With SOGGA, we obtain for tetragonal OS5W2 (I4/mmm, #139) a shear modulus (Hill average) of 44.70 GPa, a Young's modulus (Hill average) of 119.2 GPa, a highest zone-centre vibration of the computed cell of 656.3 cm⁻¹, a Poisson's ratio (Hill average) of 0.334, a longitudinal speed of sound in a polycrystal of 5.978 km/s and a transverse speed of sound in a polycrystal of 2.984 km/s.
Calculations on HRhS2 (Pmn21) with MACE-MPA-0+D3(BJ) (machine-learned potential) yield a shear modulus (Hill average) of 21.02 GPa, a Young's modulus (Hill average) of 52.93 GPa and a Poisson's ratio (Hill average) of 0.259.
With PET-OMat-S+D3(BJ) (machine-learned potential), we obtain for monoclinic Bi2Sb4SeTe8 (Cm, #8) a shear modulus (Hill average) of 17.06 GPa, a Young's modulus (Hill average) of 43.60 GPa and a Poisson's ratio (Hill average) of 0.278.
Calculations on monoclinic BeCdS4Zn2 (Cm, #8) with MACE-MPA-0+D3(BJ) (machine-learned potential) yield a shear modulus (Hill average) of 27.74 GPa, a Young's modulus (Hill average) of 74.22 GPa and a Poisson's ratio (Hill average) of 0.338.
With PET-OMat-S (machine-learned potential), we obtain for orthorhombic AlAs4BiGa2In2 (C2221, #20) a shear modulus (Hill average) of 27.60 GPa, a Young's modulus (Hill average) of 69.67 GPa, a highest zone-centre vibration of the computed cell of 309.5 cm⁻¹, an energy of mixing from In2Al3As4Bi and In2Ga3As4Bi in the I-4m2 structure of 7.611 meV/atom, a Poisson's ratio (Hill average) of 0.262 and a longitudinal speed of sound in a polycrystal of 3.989 km/s.
With SevenNet-l3i5 (machine-learned potential), we obtain for hexagonal BaO3Pt (P63mc, #186) a shear modulus (Hill average) of 22.16 GPa, a Young's modulus (Hill average) of 59.44 GPa, an elastic constant C11 of 93.15 GPa, an elastic constant C12 of 32.50 GPa, an elastic constant C13 of 39.05 GPa and an elastic constant C33 of 182.6 GPa.
Calculations on cubic Co16CuNi3Ti4 (P-43m, #215) with PET-OMat-S (machine-learned potential) yield a shear modulus (Hill average) of 75.15 GPa, a Young's modulus (Hill average) of 196.4 GPa, a highest zone-centre vibration of the computed cell of 392.6 cm⁻¹, an energy of mixing from TiCo4Cu and TiCo4Ni in the F-43m structure of -0.365 meV/atom, a Poisson's ratio (Hill average) of 0.307 and a longitudinal speed of sound in a polycrystal of 5.819 km/s.
With EAM (force field), we obtain for orthorhombic Co2NiTi6W3 (Cmmm, #65) a shear modulus (Hill average) of 63.73 GPa, a Young's modulus (Hill average) of 169.4 GPa, a highest zone-centre vibration of the computed cell of 284.6 cm⁻¹, an energy of mixing from Ti2WCo and Ti2WNi in the P4/mmm structure of 0.012 meV/atom, a Poisson's ratio (Hill average) of 0.329 and a longitudinal speed of sound in a polycrystal of 5.277 km/s.
With PET-MAD-S 1.6 (machine-learned potential), we obtain for orthorhombic Ag5Au6In (Immm, #71) a shear modulus (Hill average) of 22.71 GPa, a Young's modulus (Hill average) of 63.40 GPa, a Poisson's ratio (Hill average) of 0.396, a longitudinal speed of sound in a polycrystal of 3.051 km/s, a transverse speed of sound in a polycrystal of 1.266 km/s and an elastic Debye temperature of 162.9 K.
Calculations on orthorhombic Co4KRbSe4 (Cmmm, #65) with MACE-MPA-0 (machine-learned potential) yield a shear modulus (Hill average) of 18.54 GPa, a Young's modulus (Hill average) of 47.00 GPa, a highest zone-centre vibration of the computed cell of 221.1 cm⁻¹, an energy of mixing from RbCo2Se2 and KCo2Se2 in the I4/mmm structure of 1.777 meV/atom, a Poisson's ratio (Hill average) of 0.267 and a longitudinal speed of sound in a polycrystal of 3.301 km/s.
With vdW-DF3-opt2, we obtain for tetragonal BaCs2F2SrTe2 (P4mm, #99) a shear modulus (Hill average) of 9.98 GPa, a Young's modulus (Hill average) of 26.67 GPa, a highest zone-centre vibration of the computed cell of 233.7 cm⁻¹ and a Poisson's ratio (Hill average) of 0.336.
With MACE-MPA-0 (machine-learned potential), we obtain for tetragonal HfSiTa (I4/mmm, #139) a shear modulus (Hill average) of 65.80 GPa, a Young's modulus (Hill average) of 175.6 GPa, an elastic constant C11 of 219.8 GPa, an elastic constant C12 of 194.9 GPa, an elastic constant C13 of 117.9 GPa and an elastic constant C33 of 293.4 GPa.
With MACE-MPA-0 (machine-learned potential), we obtain for ZrTi2V6Mn3 (Immm) a shear modulus (Hill average) of 45.87 GPa, a Young's modulus (Hill average) of 126.1 GPa, a highest zone-centre vibration of the computed cell of 264.4 cm⁻¹, an energy of mixing from TiV2Mn and ZrV2Mn in the Immm structure of 0.842 meV/atom, a Poisson's ratio (Hill average) of 0.374 and a longitudinal speed of sound in a polycrystal of 5.897 km/s.
Calculations on LaRu (P63/mmc) with PET-MAD-S 1.6 (machine-learned potential) yield a shear modulus (Hill average) of 13.79 GPa, a Young's modulus (Hill average) of 39.09 GPa, an elastic constant C11 of 102.2 GPa, an elastic constant C12 of 65.65 GPa, an elastic constant C13 of 49.97 GPa and an elastic constant C33 of 183.9 GPa.
Calculations on rhombohedral ClCsF6 (R-3m, #166) with PET-MAD-S 1.6 (machine-learned potential) yield a shear modulus (Hill average) of 5.33 GPa, a Young's modulus (Hill average) of 14.11 GPa, an elastic constant C11 of 20.95 GPa, an elastic constant C12 of 7.46 GPa, an elastic constant C13 of 10.89 GPa and an elastic constant C33 of 20.12 GPa.
With PET-OMat-S (machine-learned potential), we obtain for rhombohedral F2NiPt (R-3m, #166) a shear modulus (Hill average) of 16.98 GPa, a Young's modulus (Hill average) of 43.59 GPa, an elastic constant C11 of 153.8 GPa, an elastic constant C12 of 56.97 GPa, an elastic constant C13 of -1.66 GPa and an elastic constant C33 of 23.20 GPa.
With PET-OMat-S (machine-learned potential), we obtain for Ni4Bi2Sb2AsP3 (P1) a shear modulus (Hill average) of 41.19 GPa, a Young's modulus (Hill average) of 109.0 GPa, a highest zone-centre vibration of the computed cell of 298.3 cm⁻¹, an energy of mixing from Ni2BiSbAs2 and Ni2BiSbP2 in the P21 structure of 8.337 meV/atom, a Poisson's ratio (Hill average) of 0.323 and a longitudinal speed of sound in a polycrystal of 4.378 km/s.
With PET-OMAD-S (machine-learned potential), we obtain for triclinic Ba4Ga6PbPt4Sn (P1, #1) a shear modulus (Hill average) of 24.61 GPa, a Young's modulus (Hill average) of 64.47 GPa, a highest zone-centre vibration of the computed cell of 193.3 cm⁻¹, an energy of mixing from Ba2Pt2Ga3Sn and Ba2Pt2Ga3Pb in the Cm structure of 0.327 meV/atom, a Poisson's ratio (Hill average) of 0.310 and a longitudinal speed of sound in a polycrystal of 3.154 km/s.
With MACE-MPA-0 (machine-learned potential), we obtain for tetragonal La2MgSi3Zn4 (P-4m2, #115) a shear modulus (Hill average) of 42.39 GPa, a Young's modulus (Hill average) of 106.7 GPa, an elastic constant C11 of 119.2 GPa, an elastic constant C12 of 44.77 GPa, an elastic constant C13 of 53.93 GPa and an elastic constant C33 of 117.6 GPa.
Calculations on orthorhombic AlInO2Ti6 (Amm2, #38) with SevenNet-0 (machine-learned potential) yield a shear modulus (Hill average) of 42.96 GPa, a Young's modulus (Hill average) of 115.5 GPa, a highest zone-centre vibration of the computed cell of 398.5 cm⁻¹, an energy of mixing from Ti3InO and Ti3AlO in the Cmcm structure of 10.07 meV/atom, a Poisson's ratio (Hill average) of 0.344 and a longitudinal speed of sound in a polycrystal of 5.868 km/s.
Calculations on orthorhombic Cd3SSe3Zn (Amm2, #38) with PET-OMat-S+D3(BJ) (machine-learned potential) yield a shear modulus (Hill average) of 17.01 GPa, a Young's modulus (Hill average) of 46.14 GPa, a Poisson's ratio (Hill average) of 0.356, a longitudinal speed of sound in a polycrystal of 3.782 km/s, a transverse speed of sound in a polycrystal of 1.788 km/s and an elastic Debye temperature of 201.7 K.
Calculations on rhombohedral CdO3Sn (R3c, #161) with MACE-MPA-0 (machine-learned potential) yield a shear modulus (Hill average) of 66.93 GPa, a Young's modulus (Hill average) of 174.3 GPa, an elastic constant C11 of 273.7 GPa, an elastic constant C12 of 130.4 GPa, an elastic constant C13 of 96.58 GPa and an elastic constant C33 of 176.0 GPa.
Calculations on orthorhombic Nb5Te (Cmmm, #65) with PET-OMat-S (machine-learned potential) yield a shear modulus (Hill average) of 29.59 GPa, a Young's modulus (Hill average) of 83.51 GPa, a Poisson's ratio (Hill average) of 0.411, a longitudinal speed of sound in a polycrystal of 4.733 km/s, a transverse speed of sound in a polycrystal of 1.838 km/s and an elastic Debye temperature of 233.7 K.
With EAM (force field), we obtain for tetragonal CoFe3Ni12 (P4/mmm, #123) a shear modulus (Hill average) of 72.53 GPa, a Young's modulus (Hill average) of 189.7 GPa, an elastic constant C11 of 211.5 GPa, an elastic constant C12 of 141.1 GPa, an elastic constant C13 of 141.4 GPa and an elastic constant C33 of 210.8 GPa.